## decomposition of surface-bound CH3CH2OH to surface-bound CH2CH2OH and H on Mo(110) with 5.3 coadsorbed Br atoms per nm², supercell area of 1.12 nm²
r2SCAN+rVV10//rev-vdW-DF2 results
remark: the same calculation in rev-vdW-DF2 missed its lab check on clean surfaces' barriers
energy of the transition state less that on the clean surface, both relative to the gas: 0.56 eV

## surface step Ir(CF3C(O)CC(CF3)O)(CO)2* → Ir(CO)2* + CF3C(O)CC(CF3)O* on the Ir(111) surface
harmonic transition-state theory on RPBE//rev-vdW-DF2 results
remark: the barrier may be far too high, as the path may not begin at the reactant's lowest pose
log10 of the forward rate constant in s⁻¹ (200 °C): 9.5
log10 of the forward rate constant in s⁻¹ (300 °C): 10.2
log10 of the forward rate constant in s⁻¹ (400 °C): 10.7
log10 of the backward rate constant in s⁻¹ (300 °C, per site at unit coverages): 5.5

## the reaction CCH2CH2C* → CCH2CHC* + H* on Ru(0001)
optB88-vdW//rev-vdW-DF2 results
remark: not checked against measurements
reaction energy (each species adsorbed separately): -0.11 eV

## wurtzite GaN with Sc on 50% of the cation sites, with the dopants filling whole columns along c, stress-free, Ga24Sc24N48 cell
r2SCAN+rVV10 results
remark: not checked against measurements
longitudinal sound speed along c at open circuit: 6.86 km/s

## monoclinic (P21/c) ZrO2 with Nb on 3.12% of the cation sites and N on 1.56% of the anion sites, stress-free, one quasi-random Zr31NbO63N cell
hybrid DFT (HSE06) results
remark: not checked against measurements
mean optical permittivity: 4.61

## Cu(111) (clean surface), reaction Hf(NMe2)4 → C8H23HfN4* + H* (by C-H scission; Hf(NMe2)4 = tetrakis(dimethylamido)hafnium) at a full inhibitor layer of methanethiol (bound by MeSH → CH3S* + ½ H2; 6.1 per nm²), less one molecule per cell,, 1.48 nm² supercell, gas pressure 10 Pa
transition-state theory on optB88-vdW//r2SCAN+rVV10 results
remark: not checked against measurements; a product has no bond to the surface, and might desorb; assumes that the H is carried off; the inhibitors move aside, over an unknown barrier; with estimated vibrations
log10 of the net rate per site in s⁻¹, ignoring competing reactions (150 °C): -6.6
log10 of the net rate per site in s⁻¹, ignoring competing reactions (250 °C): -6.4
log10 of the net rate per site in s⁻¹, ignoring competing reactions (350 °C): -6.2

## amorphous In-Ga-Zn oxide (In:Ga:Zn = 2:2:1), In atom (bonded to 5 O; 2.74 Å from the defect) at interstitial H (charge -1; as H on metal; nearest metals Ga at 1.6 Å, In at 2.7 Å, Zn at 2.8 Å, In at 3.1 Å and Ga at 3.5 Å)
HSE06 on r2SCAN geometries results
remark: such values missed their lab check, which had only other elements; a learned potential made the glass; usually not the lowest form at this charge; includes a lasting rearrangement of the glass
quadrupole coupling C_Q of ¹¹⁵In: 225 MHz

## m-hafnium oxide, vacancy–H defect pair (V_Hf–H_i), charge -3, atom: Hf with 7 O at 1.94 to 2.38 Å, 2.9 Å from the defect
PBEsol ΔSCF on r2SCAN geometries results
remark: such values missed their lab check, which had only other elements; the frozen core may make Hf's shifts 10 to 20% too large
core-level Hf 4f binding-energy shift (relative to the perfect crystal): -0.93 eV

## interstitially incorporated O2 molecule in amorphous-phase InGaZnO4, at a void-edge site hosting molecular O2 (S = 1) at q = 0, one O coordinated to Zn at 2.25 Å and the other to no metal
hybrid DFT (HSE06) results
remark: a learned potential made the glass; not checked against measurements, and a related check on crystals missed; one site in one model
transition level below conduction band (0/-2): 0.62 eV
transition level below conduction band (0/-1): 0.82 eV
transition level below conduction band (-1/-2): 0.42 eV

## HfCp(NMe2)3 adsorbed on bare AlN(10-10), intact molecule, surface coverage 0.59 nm^-2
r2SCAN+rVV10 results
remark: partly dissociated, with a bond stretched by over 18%; at best metastable, as a reacted form is lower in r2SCAN+rVV10
net Bader charge on the adsorbate: -0.45 e
vacuum level shift on adsorption: -0.88 eV

## gas-phase reaction NbH3Cp2 → NbHCp2 + H2
ωB97M-V//PBE0-D3(BJ) results
remark: not checked against measurements
reaction enthalpy at 298 K: 83.9 kJ/mol

## amorphous indium gallium zinc oxide (In:Ga:Zn = 2:3:1 in atomic ratio) with interstitial oxygen, where, in charge state 0, a peroxide bond joins an O bound to Ga (1.97 Å) and In (2.33, 2.58 Å) with an O bound to In (2.29, 2.43 Å), EF at the conduction band bottom, referenced to half the energy of O2
DD-PBE0 results
remark: a learned potential made the glass; not checked against measurements, and a related check on crystals missed; one site in one model
formation energy (charge 0): 1.08 eV
formation energy (charge -2): -2.33 eV